{"formula": "orthorhombic Cd1 Cu2 S2 Se2 Sn1", "sg": "Fmm2, No. 42", "case": "Bi on the Se site, 1 in 8", "xc": "LDA", "remark": "doubtful: it includes the strain energy of another functional's geometry", "substitution energy [eV]": 1.78}